{"compound": "W", "space_group": "Im-3m", "system": "step running along the [1-11] direction on the (110) facet, 12-fold coordinated W atom (neighbors within 3.28 Å) on the stepped (6 5 -1) surface with 14.2 Å wide terraces and unreconstructed single-layer steps", "method": "DFT-PBEsol", "outward displacement from the bulk site (normal to the vicinal surface) [Å]": 0.06, "mean change in its bond lengths from the bulk [%]": -0.1, "centre of its occupied d states (relative to the Fermi level) [eV]": -2.63}
{"compound": "wurtzite Al0.75Sc0.25N with 4.17% In on the cation sublattice", "system": "fully relaxed, single Al34Sc12In2N48 SQS", "method": "DFT-PBEsol", "static permittivity perpendicular to c (at fixed strain)": 9.75, "static permittivity along c (at fixed strain)": 12.78}
{"compound": "a-Al2O3 with OH coverage of 7.2 nm⁻²", "system": "C atom (bonded to 3 H and Si; C-Si 1.88 Å; one of 2 alike) of intact adsorbed trimethyl(pyrrolidino)silane, areal coverage of 0.90 per square nanometer", "method": "PBEsol ΔSCF on r2SCAN+rVV10 geometries", "remark": "its lab check passed, but had no case like this; one small patch, and a learned potential made the glass; the surface is metastable, as it has a lower form; a bond of the surface opens", "core-level C 1s binding energy (from the vacuum level of the adsorbate-free surface, calibrated to one measured line) [eV]": 290.09}
{"compound": "gaseous WOCl3", "system": "name: trichlorooxotungsten", "method": "ωB97M-V without VV10//ωB97X-D3(BJ)", "remark": "not checked against measurements", "mean static electronic polarizability [Å³]": 12.7}
{"compound": "AlCu3", "space_group": "Pmmn", "system": "point defect Cu(Al), a < b setting", "method": "RPBE + dilute-defect thermodynamics", "remark": "not checked against measurements", "effective (Arrhenius) formation energy at 300 °C (stoichiometric crystal) [eV]": 0.32, "effective (Arrhenius) formation energy at 300 °C (0.2 at.% excess Al) [eV]": 0.58, "effective (Arrhenius) formation energy at 300 °C (0.2 at.% excess Cu) [eV]": 0.07}
{"compound": "amorphous InGaZnO4 (cooled at 270 K/ps)", "system": "Ga atom (bonded to 4 O; 3.97 Å from the defect) (the higher in shift of 2 such) at interstitial H (charge -1; as H on metal; nearest metals Zn at 1.6 Å, In at 1.8 Å, Ga at 2.5 Å, Zn at 3.0 Å and In at 3.2 Å)", "method": "DFT-r2SCAN", "remark": "not checked against measurements; a learned potential made the glass; usually not the lowest form at this charge; without the cell's charged background, about 0.2 eV higher per unit of positive charge; with the core hole its sign may differ", "initial-state Ga 1s binding-energy shift (relative to its element's mean in the defect-free film) [eV]": -0.20, "initial-state Ga 1s binding-energy shift (relative to the same atom without the defect) [eV]": -0.05}
{"compound": "hydroxylated bixbyite Y2O3(111), with 3.1 bridging OH per nm², after adsorbing 2.1 HF per nm²", "system": "1.94 nm² cell", "method": "r2SCAN+rVV10", "remark": "from a provisional projection", "mean ICOHP of the intact back bonds to Y before the modification (surface O bonded to 1 H of the added atoms) [eV]": -4.40, "mean ICOHP of the intact back bonds to Y after the modification (surface O bonded to 1 H of the added atoms) [eV]": -2.38}
{"compound": "GeH3⁻ formation from GeH(GeH3) by gas-phase DEA with loss of neutral GeH", "method": "B2GP-PLYP-D3(BJ)//ωB97X-D3(BJ)", "remark": "not checked against measurements", "thermochemical threshold energy at 0 K [eV]": 0.85}
{"compound": "bare Ge(001)-2×1 surface", "system": "reaction Sb (second layer) + Ge (top layer) → Sb (top layer) + Ge (second layer) (direct exchange between the top two layers; the two bonded atoms swap places directly, with no adatom or vacancy to help), 2.56 nm² simulation cell", "method": "transition-state theory on RPBE//r2SCAN+rVV10", "remark": "not checked against measurements; a bare dimer is flat rather than buckled in some state; the reference surface relaxed to a lower form", "log10 of the rate constant of crossing the barrier in s⁻¹ (300 °C)": 6.5, "log10 of the rate constant of crossing the barrier in s⁻¹ (400 °C)": 7.5, "log10 of the rate constant of crossing the barrier in s⁻¹ (500 °C)": 8.3}
{"compound": "clean Cu(111) surface", "system": "reaction [CH3O3S]* + Ru(EtCp)2 → EtCp* + [CH3O3S]Ru(EtCp) (Ru(EtCp)2 = bis(ethylcyclopentadienyl)ruthenium) at a full inhibitor layer of methanesulfonic acid (bound by MeSO3H → CH3SO3* + ½ H2; 5.4 per nm²), 1.48 nm² periodic slab model", "method": "r2SCAN+rVV10", "remark": "not checked against measurements; a surface atom is drawn up, over an unknown barrier; the reference layer relaxed to a lower form", "reaction energy (from the separated reactants to the separated products) [eV]": 3.10}
{"compound": "wurtzite CoO(0001) with 5.7 bridging OH per nm² (a model of cobalt's native oxide)", "system": "tetrakis(ethylmethylamido)hafnium adsorbed, 1.40 nm² cell, gas at 10 Pa", "method": "transition-state theory on HSE06-D3(BJ)//r2SCAN+rVV10", "remark": "not checked against measurements; includes a rearrangement of the surface", "log10 of the equilibrium fractional coverage by the intact molecule, ignoring reactions (250 °C)": -0.1}
{"compound": "amorphous InGaZnO_x (In/Ga/Zn molar ratio 2/1/1)", "system": "nearest metal to an H on metal at an O vacancy holding one H (charge +1)", "method": "LAK ΔSCF on r2SCAN geometries", "remark": "not checked against measurements; a learned potential made the glass; without the cell's charged background, about 0.2 eV higher per unit of positive charge; some sites include a lasting rearrangement of the glass", "core-level In 3d binding-energy shift (relative to its element's mean in the defect-free film, mean over 7 sites where that is In) [eV]": 0.17, "core-level In 3d binding-energy shift (relative to its element's mean in the defect-free film, lowest of 7 sites where that is In) [eV]": -0.12, "core-level In 3d binding-energy shift (relative to its element's mean in the defect-free film, highest of 7 sites where that is In) [eV]": 0.34, "core-level Zn 2p binding-energy shift (relative to its element's mean in the defect-free film, mean over 6 sites where that is Zn) [eV]": 0.44, "core-level Zn 2p binding-energy shift (relative to its element's mean in the defect-free film, lowest of 6 sites where that is Zn) [eV]": 0.20, "core-level Zn 2p binding-energy shift (relative to its element's mean in the defect-free film, highest of 6 sites where that is Zn) [eV]": 0.89}
{"compound": "GaN", "system": "P(N)-H(i) pair, charge 0, spin 1/2, about Cs symmetry, nucleus: N with 4 Ga at 1.94 to 1.96 Å, 4.93 Å from the atom with the most spin", "method": "DFT-HSE06", "remark": "this charge is never the stable one", "principal ¹⁴N hyperfine value (smallest in size) [MHz]": 12.2, "principal ¹⁴N hyperfine value (middle in size) [MHz]": 12.3, "principal ¹⁴N hyperfine value (largest in size) [MHz]": 17.9, "core-polarization part of the isotropic ¹⁴N hyperfine coupling [MHz]": -1.64}
{"compound": "amorphous InGaZnO_x (In/Ga/Zn molar ratio 1/2/1)", "system": "O atom (of a hydroxyl; neighbours Zn at 1.94 Å (which has 4 O), Ga at 1.96 Å (5 O), Zn at 2.23 Å (5 O); H at 0.978 Å; 0.98 Å from the defect) at interstitial H (charge +1; as a hydroxyl; nearest metals Ga at 2.3 Å, Zn at 2.4 Å, Ga at 2.5 Å, Zn at 2.7 Å and Ga at 2.9 Å), 1 eV broadening, energies calibrated against the measured ZnO peak", "method": "r2SCAN with a full core hole", "remark": "such values missed their lab check; a learned potential made the glass", "onset of the O K-edge absorption (where the cross-section reaches 0.25 Mb) [eV]": 534.27, "centroid of the O K-edge absorption (over 528 to 548 eV) [eV]": 539.58, "peak energy of the O K-edge absorption (1st of 3 peaks) [eV]": 536.0, "peak energy of the O K-edge absorption (2nd of 3 peaks) [eV]": 538.1, "peak energy of the O K-edge absorption (3rd of 3 peaks) [eV]": 544.3}
{"compound": "InMe3 adsorbed on bare hexagonal La2O3(0001)", "system": "coverage 0.83 per nm², intact", "method": "r2SCAN+rVV10", "remark": "not checked against measurements", "adsorption energy (negative if bound) [eV]": -1.73}
{"compound": "pristine TiN (100) facet", "system": "Al atom (bonded to 3 C, and to N of the surface) of intact adsorbed AlMe3, areal coverage of 0.86 per square nanometer", "method": "RPBE ΔSCF on r2SCAN+rVV10 geometries", "remark": "not checked against measurements", "core-level Al 2p3/2 binding-energy shift (relative to Al bonded to 3 C in gaseous AlMe3, after adding the adsorbate-free surface's work function) [eV]": -3.27}